substrate-free HfO2 film 4 cation layers thick, cut parallel to the (011) plane of the monoclinic P21/c crystal, pristine surface by r2SCAN+rVV10 (remark: not checked against measurements) -> interlayer spacing between cation layers 1 and 2 (numbered from the surface, averaged over both faces) 1.191 Å, interlayer spacing between cation layers 2 and 3 (numbered from the surface, averaged over both faces) 2.410 Å
substrate-free Hf0.5Zr0.5O2 film 5 cation layers thick, cut parallel to the (011) plane of the monoclinic P21/c crystal, bare, with alternating planes of hafnium and zirconium by r2SCAN+rVV10 (remark: not checked against measurements) -> interlayer separation Δz between cation planes 1 and 2 (plane 1 on the higher-vacuum-level side) 2.050 Å, interlayer separation Δz between cation planes 2 and 3 (plane 1 on the higher-vacuum-level side) 1.528 Å, interlayer separation Δz between cation planes 3 and 4 (plane 1 on the higher-vacuum-level side) 2.254 Å, interlayer separation Δz between cation planes 4 and 5 (plane 1 on the higher-vacuum-level side) 1.288 Å
a free-standing (001) film of 6 cation layers cut from polar orthorhombic (Pca21) ZrO2, polar axis c, 1×2 cell, with 1 × (OH⁻ added on the positive face and H⁺ added on the negative face) per 53 Å² cell by r2SCAN+rVV10 (remark: not checked against measurements) -> cation interlayer distance d_1,2, counted from the positive polar face 2.483 Å, cation interlayer distance d_2,3, counted from the positive polar face 2.588 Å, cation interlayer distance d_3,4, counted from the positive polar face 2.552 Å, cation interlayer distance d_4,5, counted from the positive polar face 2.595 Å, cation interlayer distance d_5,6, counted from the positive polar face 2.542 Å